First-principles data

When the yttrium silver selenide YAgSe2 (space group R-3m) is calculated with HSEsol, the formation energy per atom is -1.4 eV/atom.
When the potassium ruthenium oxide KRuO3 (space group R-3) is calculated with r²SCAN, the formation energy per atom is -1.3 eV/atom.